Computed values

compound	symmetry	case	method	remark	result
bimolecular gas-phase exchange Hf(CH3O)4 + Zn(C2H5)2 → Hf(C2H5)(CH3O)3 + Zn(C2H5)(CH3O)	-	-	collision-limit rate theory on ωB97M-V//ωB97X-D3(BJ)	not checked against measurements; no saddle was found, and the real rate may be far lower	log₁₀ of the upper-bound fraction of reactive collisions at 100 °C (infinite-pressure limit) -13.6; log₁₀ of the upper-bound fraction of reactive collisions at 200 °C (infinite-pressure limit) -10.4; log₁₀ of the upper-bound fraction of reactive collisions at 300 °C (infinite-pressure limit) -8.3; log₁₀ of the upper-bound fraction of reactive collisions at 400 °C (infinite-pressure limit) -6.8
β-Si3N4(0001) with 6.0 Si-H and 6.0 NH per 100 Å²	-	etch step (*N)2(*NH)SiH + HF(g) + H2O(g) → (*N)(*NH)SiHF + *NH + H2O(g) (HF breaking the Si-N back bond (to *N), with H2O as the proton's relay), 1.50 nm² cell	transition-state theory on HSE06-D3(BJ)//r2SCAN+rVV10	r2SCAN+rVV10 missed its lab check on barriers	log10(k/s⁻¹) for barrier crossing from the adsorbed state at 25 °C -5.3; log10(k/s⁻¹) for barrier crossing from the adsorbed state at 250 °C 2.3; log10(k/s⁻¹) for barrier crossing from the adsorbed state at 600 °C 6.4
monoclinic-phase ZrO2(-111) after hydroxylation, with 2.3 nm⁻² terminal OH, 2.3 nm⁻² bridging OH and 2.3 nm⁻² H2O	-	etch step *Zr + *OH + HF(g) + NH3(g) → *Zr-F + H2O(g) + NH3(g) (HF turning OH into H2O, with NH3 as the proton's relay), 1.33 nm² cell	HSE06-D3(BJ)//r2SCAN+rVV10	not checked against measurements; a better way to the gas may need less; the product is barely a minimum	combined desorption energy of the two volatile products 1.78 eV
solid Ti(C9H27Si4)(NMe2)3 (C9H27Si4 has SMILES C[Si](C)(C)[Si-]([Si](C)(C)C)[Si](C)(C)C)	-	molecular crystal, space group R3c, 2 formula units per primitive cell, hypothetical packing copied from the Hf analogue	PBE0-D4//rev-vdW-DF2	the same calculation in rev-vdW-DF2 missed its lab check on differences between like compounds	sublimation energy excluding zero-point and thermal contributions 112.3 kJ mol⁻¹; molar sublimation enthalpy Δ_subH_m(298 K) 108.9 kJ mol⁻¹; D4 term of the sublimation energy excluding zero-point and thermal effects 130.0 kJ mol⁻¹
O vacancy with added NH near the a-Al2O3/a-SiO2 interface	-	1.2 Å into the amorphous Al2O3 from interface 1	TASK	one site in one model; shallow levels aren't counted; the passivant doesn't stay bonded at the defect; a charge that is stable in HSE06 wasn't tried in r2SCAN	preferred charge state for a Fermi level at the valence band top of amorphous Al2O3 2 e; stable charge q with the Fermi energy at the amorphous Al2O3 conduction-band edge 0.00 e
am-Ga2O3	-	O atom (bonded to 3 Ga; 3.05 Å from the defect) at an O vacancy (charge 0; the missing O was bonded to 3 Ga; nearest metals Ga at 1.4 Å, Ga at 1.5 Å, Ga at 2.8 Å, Ga at 3.2 Å and Ga at 3.3 Å)	LAK on r2SCAN geometries	such values missed their lab check; a learned potential made the glass	nuclear quadrupole coupling constant C_Q of ¹⁷O 5.72 MHz
the gas-phase ion-pair formation e⁻ + Y(NEtMe)2(OH) → Y(NEtMe)2⁺ (rearranged) + OH⁻ + e⁻	-	-	B2GP-PLYP-D3(BJ)//ωB97X-D3(BJ)	not checked against measurements	thermodynamic threshold energy at 0 K 8.47 eV
wurtzite AlN	P63mc	Ga on Al's site next to S on N's site, charge 0, spin 1/2, about Cs symmetry, nucleus: N with 4 Al at 1.86 to 1.90 Å, 3.21 Å from the atom with the most spin	DD-PBE0 on HSE06 geometries	-	a_iso(¹⁴N) 23.2 MHz; dipolar hyperfine coupling T of ¹⁴N (A∥ = A_iso + 2T) 1.66 MHz; e²Qq/h (¹⁴N) -0.20 MHz; Voronoi spin population of the atom 0.047 electrons
MgO	Fm-3m	Li on Mg's site next to Na on Mg's site, in its lowest form at each charge	HSE06	not checked against measurements	V_rel (q = 0) 6.4 Å^3
adsorbed Hf monomer at a type-B step (triangular microfacet) on Ir(111)	-	-	RPBE	the same calculation in r2SCAN+rVV10 missed its lab check on metal adatoms	adatom adsorption energy at the lower step edge, referenced to the isolated atom (negative if bound) -8.006 eV
isolated GaN(0001) slab of 10 cation planes built from the P6_3mc wurtzite phase	-	2×2 cell, with 3 × (OH⁻ added on the positive face and H⁺ added on the negative face) per 35 Å² cell	PBEsol on r2SCAN+rVV10 geometries	not checked against measurements; sensitive to the arrangement of H	ΔE_vac (P+ surface minus P− surface) 1.21 eV
reaction 1/2 [Al(N(CH3)2)3]2(g) + 1/4 [CuCl]4(g) → Cu(s) + Al(N(CH3)2)2Cl(g) + CH3NCH2(g) + 1/2 H2(g)	-	-	rev-vdW-DF2	this method missed its lab check, putting depositions too far uphill	reaction energy from total electronic energies 1.13 eV; Gibbs free energy of reaction at 200 °C and 1 bar partial pressure of each gas -0.45 eV; Gibbs free energy of reaction at 300 °C and 1 bar partial pressure of each gas -0.74 eV; Gibbs free energy of reaction at 400 °C and 1 bar partial pressure of each gas -1.03 eV
amorphous 2:3:1 indium-gallium-zinc oxide	-	In atom (with a share of the trapped electrons; neighbours O at 2.15, 2.20, 2.33 and 2.57 Å; nearest metal In at 2.88 Å; 3.06 Å from the defect) at interstitial H (charge -1; as a hydroxyl; nearest metals Ga at 2.4 Å, Ga at 2.8 Å, Zn at 2.8 Å, In at 2.9 Å and In at 3.1 Å)	r2SCAN	not checked against measurements; a learned potential made the glass; it may ionize in a larger cell; metals trap two of the electrons, and in HSE06 such forms are almost never as stable as charge +1; includes a lasting rearrangement of the glass; without the cell's charged background, about 0.2 eV higher per unit of positive charge; with the core hole its sign may differ	initial-state In 1s core-level shift (CLS) from the mean In binding energy in the defect-free film 0.16 eV; initial-state indium 1s core-electron binding energy minus that of the same atom without the defect -0.38 eV
elementary step PH2* → PH* + H* on the Al/Cu-terminated θ-CuAl2(101) surface	-	-	harmonic transition-state theory on optB88-vdW//rev-vdW-DF2	the same calculation in rev-vdW-DF2 missed its lab check on barriers	log10 of the rate constant of the forward reaction in s⁻¹ at 200 °C 5.9; log10 of the rate constant of the forward reaction in s⁻¹ at 300 °C 7.2; log10 of the rate constant of the forward reaction in s⁻¹ at 400 °C 8.1; log10 of the site-normalized backward rate constant in s⁻¹ at unit coverages, 300 °C 5.2
Cl substituting for Al at the Σ3 (112)[1-10] symmetric tilt grain boundary in L12 Al3Sc	-	1.22 solute atoms per nm²	r2SCAN	-	nearest-neighbour Cl–Al spacing (minimum) 2.64 angstrom; nearest-neighbour Cl–Sc spacing (minimum) 2.70 angstrom; Bader charge of the Cl solute -0.99 e; expansion normal to the boundary relative to the clean boundary 0.10 angstrom
HfZrO4	Pc	C on O's site next to Sr on Hf's site, an ordered alloy, in its lowest form at each charge	DD-r2SCAN	not checked against measurements	lowest principal value of the force dipole tensor at defect charge q = -2, Fermi level at the top of the valence band (positive when it dilates the crystal) 17.5 eV; elastic dipole P_mid (intermediate eigenvalue, positive for outward expansion of the crystal), charge -2, EF = VBM 23.8 eV; maximum principal elastic dipole, charge -2, EF − E_VBM = 0 (positive for expansion) 36.1 eV
diamond (C)	-	Mg_{C}-V_{C} pair, net spin 1 μB at charge +1 and 0 μB at charge 0	r2SCAN	the spin is unsure; may be a broken-symmetry spin state; such values missed their lab check	FWHM at 0 K of the luminescence from electron capture by a centre of charge +1 0.22 eV
polar o-HfO2 with 6.25% of the cations replaced by Sn	-	clamped to the polar phase's (111) plane at +2% biaxial strain, in its own lowest orientation, one quasi-random Hf30Sn2O64 cell	r2SCAN+rVV10	not checked against measurements	pseudocubic short-axis length 5.053 angstrom; median of the three pseudocubic lattice parameters 5.076 angstrom; largest pseudocubic lattice parameter 5.296 angstrom
tungsten carbide WC	#187	freestanding (0001) thin film (t = 1.28 nm), 9 atomic layers, both faces W-terminated, with 6.8 N atoms/nm² adsorbed in an ordered layer on the top face	r2SCAN	this method missed its lab check on elements' work functions	mean work function φ (upper and lower surfaces) 5.52 eV
gas-phase oxidative addition TaHCp2 + N2H4 → TaH(NH2)2Cp2	-	-	transition-state theory with Eckart tunneling on ωB97M-V//ωB97X-D3(BJ)	this method missed its lab check on rates; needs a change of spin, so may be far slower; may be far slower at low pressure; a path in another spin may be far faster; strong spin-orbit coupling is left out	log10 of the high-pressure-limit rate constant (cm³ molecule⁻¹ s⁻¹) for the triplet pathway at 100 °C -33.2; log10 of the high-pressure-limit rate constant (cm³ molecule⁻¹ s⁻¹) for the triplet pathway at 200 °C -30.5; log10 of the high-pressure-limit rate constant (cm³ molecule⁻¹ s⁻¹) for the triplet pathway at 300 °C -28.0; log10 of the high-pressure-limit rate constant (cm³ molecule⁻¹ s⁻¹) for the triplet pathway at 400 °C -26.0
In2O3 cluster model In(OH)2(H2O)-OIn(OH)2(H2O) in the intermediate state of its In–O bond-breaking reaction with F⁻ in water	-	3 further explicit waters, etchant at 1 mol/L, a path on which the metal first binds the new group; at this point: with the bond whole and a new group other than water on the metal	ωB97M-V/SMD//B3LYP-D4	-	WBI(In–O_leaving) 0.35
monoclinic HfO2	#14	Ir_{i}, charge 0, spin 1/2, about C1 symmetry, nucleus: O with 1 Ir at 2.07 Å and 3 Hf at 2.15 to 2.20 Å, 2.07 Å from the atom with the most spin	HSE06	this charge is never the stable one	oxygen-17 hyperfine interaction tensor eigenvalue closest to zero -6.71 MHz; intermediate-magnitude principal value of the ¹⁷O hyperfine tensor -8.27 MHz; principal component of A(¹⁷O) with the largest absolute value -10.5 MHz; core correction A1c to the ¹⁷O Fermi-contact hyperfine coupling -0.41 MHz
2H-MoS2	P63/mmc	C on S's site next to C on S's site, 2H polytype, at the measured lattice, charge 0, D3h symmetry, local vibrational mode: the 2nd highest of 5, shared by the defect's C and C, 2-fold degenerate	r2SCAN	-	harmonic vibrational wavenumber 702 cm-1; harmonic vibrational frequency ω calculated with the smaller number of displacements used for comparing DFT functionals 704 cm-1; harmonic wavenumber for ¹²C → ¹³C isotopic substitution at both C sites of the defect 677 cm-1
amorphous In-Ga oxide (In:Ga = 3:1)	-	O atom (of a hydroxyl; neighbours Ga at 2.11 Å (which has 6 O), In at 2.27 Å (6 O), In at 2.57 Å (6 O); H at 0.974 Å; 0.97 Å from the defect) at interstitial H (charge +1; as a hydroxyl; nearest metals Ga at 2.4 Å, In at 2.6 Å, In at 2.7 Å, In at 2.8 Å and In at 3.1 Å)	r2SCAN	not checked against measurements; a learned potential made the glass; without the cell's charged background, about 0.2 eV higher per unit of positive charge; with the core hole its sign may differ	initial-state O 1s core-level shift (CLS) from the mean O binding energy in the defect-free film 0.41 eV; initial-state oxygen 1s core-electron binding energy minus that of the same atom without the defect 0.80 eV